DFT results

## Ga2AlN3 (space group P63mc), -1% biaxial strain in the (10-10) plane
DFT (PBEsol) results
hole effective mass mh* harmonically averaged over directions: 0.588 mₑ
E(ε) − E(0): 2.850 meV per atom
average in-plane stress (σxx + σyy)/2 (tensile > 0): -4.027 GPa

## NbP (space group I41md, no. 109), +2% uniaxial strain along [001]
PET-OMat-S+D3(BJ) (machine-learned potential) results
mean atomic volume: 15.8 Å³ per atom

## orthorhombic perovskite BaPbO3
GLLB-SC results
average electron effective mass: 0.40 mₑ

## SbB3N4 (space group P-6m2, no. 187)
DFT (LDA) results
remark: doubtful: it includes the strain energy of another functional's geometry
E_form: 0.92 eV/atom

## InAl4P2As3 (space group R3m, no. 160), +2% uniaxial strain along [0001]
PBE+D3(BJ) results
average electron effective mass: 0.36 mₑ

## 2H-MoTe2
rev-vdW-DF2 results
min. optical phonon freq. at Γ (imag. as negative): 24.59 cm⁻¹

## face-centered cubic Ru
DFT (LDA) results
bulk modulus B0: 367 GPa
experiment: Ru (P63/mmc): bulk modulus = 320.8 GPa (300 K)

## WTa3N2 (space group Imm2, no. 44)
DFT (PBEsol) results
density of states within about 0.2 eV of the Fermi energy: 0.397 states/eV per atom

## Sr2ZrSnO6 (space group Pmm2)
DFT (PBEsol) results
remark: doubtful
hole effective mass mh* harmonically averaged over directions: 1.346 mₑ

## Cd2PCl (space group P3m1, no. 156)
PET-OMat-S (machine-learned potential) results
min. optical phonon freq. at Γ (imag. as negative): 37.51 cm⁻¹

## Sn2CSi2 (space group R3m, no. 160)
DFT (PBEsol) results
calculated Eg: 0.00 eV

## MgNiFe4O8 (space group R3m, no. 160), -2.4% biaxial strain in the (0001) plane, other dimensions held
LDA+U results
remark: not the ground state
maximum local spin moment: 4.188 μ_B